DFT results

- LaAsO$_3$ in R3m: GGA-PBEsol softest optical mode frequency at q = 0 (negative if unstable) 106.0 cm^-1, direction-averaged optical dielectric constant 3.461, static refractive index n(0) averaged over directions 1.860, optical birefringence (extraordinary minus ordinary) -0.086